LDA predicts that a Vac_Ti^{0} center (site 1 of 2) in O8Ti3W (Cmmm, no. 65) (24-atom supercell, referenced to the pure elements) (remark: doubtful: it includes the strain energy of another functional's geometry) has a formation energy E_f of 4.98 eV.
r²SCAN predicts that a H_i^{0} center in O2Sn (I-42d, no. 122) (oxygen-rich, 24 atoms/cell) has a formation energy E_f of 0.33 eV.
PBEsol predicts that a H_i^{0} center in As3RbZn4 (P4/mmm, no. 123) (32-atom supercell, referenced to the pure elements) has a formation energy E_f of 0.67 eV.
PBE predicts that a Vac_O^{0} center (next to 1 Ga) in AlGa2O6Sc (Cm, no. 8) (30-atom supercell, referenced to the pure elements) has a formation energy E_f of 4.49 eV.
PBE gives a Li_i^{0} center in CGeSi2 (P-4m2, no. 115) (32-atom supercell, referenced to the pure elements) (remark: doubtful: it includes the strain energy of another functional's geometry) a formation energy E_f of 0.60 eV.
r²SCAN gives a Cu_i^{0} center in Ca3I3P (I4_132, no. 214) (28-atom supercell, referenced to the pure elements) a formation energy E_f of 2.34 eV.
PBEsol predicts that a neutral O vacancy (site 3 of 3) in θ-Al2O3 (C2/m) (30-atom cell, O-rich) has a formation energy E_f of 6.81 eV.
PBEsol gives a Vac_N^{0} center (site 2 of 2) in CN3Nb4 (Fmm2, no. 42) (24-atom supercell, referenced to the pure elements) a formation energy E_f of 4.33 eV.
r²SCAN predicts that a Vac_In^{0} center (next to 4 As) in ordered In0.5Al0.5As0.5Sb0.5 (P3m1, no. 156) (36-atom supercell, referenced to the pure elements) has a formation energy E_f of 3.35 eV.
PBE gives a neutral Sb-on-Mg antisite in SrMg2Sb2 (P-3m1) (30-atom cell, from the pure elements) (remark: doubtful) a formation energy E_f of 2.29 eV.
PBE predicts that a neutral O vacancy in BiRuO3 (R3c) (30-atom cell, from the pure elements) (remark: doubtful: it includes the strain energy of another functional's geometry) has a formation energy E_f of 2.54 eV.
PET-OMAD-S (machine-learned potential) predicts that a neutral S vacancy (site 1 of 3) in Mo4S3Se5 (P3m1) (36-atom cell, from the pure elements) (remark: doubtful: it includes the strain energy of another functional's geometry) has a formation energy E_f of 3.27 eV.
PBE predicts that an O_i^{0} center in delta′-NTi2 (I4_1/amd, no. 141) (titanium-rich, 30 atoms/cell) (remark: doubtful: it includes the strain energy of another functional's geometry) has a formation energy E_f of -4.56 eV.
SevenNet-0 (machine-learned potential) predicts that a Pt_Ge^{0} center in GePtTi (R3m, no. 160) (-0.5% biaxial (111) strain, 24-atom supercell, elemental reference states) has a formation energy E_f of 0.72 eV.
LDA gives a Vac_Bi^{0} center in Al2BiO6Sc (R3, no. 146) (40-atom supercell, referenced to the pure elements) (remark: doubtful: it includes the strain energy of another functional's geometry) a formation energy E_f of 6.34 eV.
PET-MAD-S 1.6 (machine-learned potential) predicts that a neutral Si-on-Ge antisite in GeSi3 (Cmcm) (32-atom cell, Si-rich) has a formation energy E_f of 0.01 eV.
PBE predicts that a Vac_Sc^{0} center in O3-NaO2Sc (28-atom supercell, referenced to the pure elements) (remark: doubtful: it includes the strain energy of another functional's geometry) has a formation energy E_f of 12.76 eV.
SevenNet-0 (machine-learned potential) gives a Vac_K^{0} center in H6K2Pt (Fm-3m, no. 225) (36-atom supercell, referenced to the pure elements) a formation energy E_f of 1.99 eV.
PBE gives a Vac_Hf^{0} center (next to 4 C and 2 N) in C3Hf4N (Pm-3m, no. 221) (32-atom supercell, referenced to the pure elements) a formation energy E_f of 6.58 eV.
PET-OMat-S (machine-learned potential) predicts that a Vac_N^{0} center (site 5 of 6) in GaIn2N3 (P3m1, no. 156) (36-atom supercell, referenced to the pure elements) has a formation energy E_f of 0.91 eV.
PBE predicts that a Vac_Si^{0} center (site 1 of 2) in ordered Sn0.5Ge1.5SiN4 (Pm, no. 6) (28-atom supercell, referenced to the pure elements) has a formation energy E_f of 10.65 eV.
r²SCAN gives a Vac_Ba^{0} center (site 2 of 2) in Ba3O9Sn2Zr (P-3m1, no. 164) (45-atom supercell, referenced to the pure elements) a formation energy E_f of 9.82 eV.
rVV10 predicts that a Vac_Se^{0} center (next to 1 Se and 1 Te) in SeTe (P2, no. 3) (selenium-rich, 24 atoms/cell) (remark: doubtful) has a formation energy E_f of 1.06 eV.
PBEsol predicts that a Vac_Pd^{0} center in AuCu3-type MgPd3 (palladium-rich, 32 atoms/cell) has a formation energy E_f of 1.52 eV.
PBE+D3(BJ) gives a S_Se^{0} center in S2SbSe2Ta (P-6m2, no. 187) (24-atom supercell, referenced to the pure elements) a formation energy E_f of -0.49 eV.
PBE+D3(BJ) gives a Vac_Ge^{0} center in Ge3N4 (I-43d, no. 220) (germanium-rich, 28 atoms/cell) (remark: doubtful: it includes the strain energy of another functional's geometry) a formation energy E_f of 7.71 eV.
PBEsol gives a neutral As vacancy (site 3 of 3) in AlBAs2 (I212121) (32-atom cell, from the pure elements) a formation energy E_f of 2.90 eV.
r²SCAN predicts that a Vac_Ti^{0} center in Al2C2Ta3Ti (P3m1, no. 156) (32-atom supercell, referenced to the pure elements) (remark: doubtful) has a formation energy E_f of 4.85 eV.
PBE+D3(BJ) gives a neutral C interstitial in nevskite (BiSe) (P-3m1) (36-atom cell, Bi-rich) a formation energy E_f of 4.41 eV.
PET-OMAD-S (machine-learned potential) gives a Vac_Al^{0} center in ordered Ti2In0.5Al0.5C (P-6m2, no. 187) (-1.5% biaxial (0001) strain, 32-atom supercell, elemental reference states) a formation energy E_f of 2.53 eV.
MACE-MPA-0 (machine-learned potential) predicts that a Mo_Cu^{0} center in Al5CuMoW (P4/mmm, no. 123) (32-atom supercell, referenced to the pure elements) has a formation energy E_f of 0.55 eV.
WC gives a Vac_Sr^{0} center in O4Sr2Ti (Immm, no. 71) (-0.75% biaxial (100) strain, 35-atom supercell, elemental reference states) (remark: doubtful: it includes the strain energy of another functional's geometry) a formation energy E_f of 8.43 eV.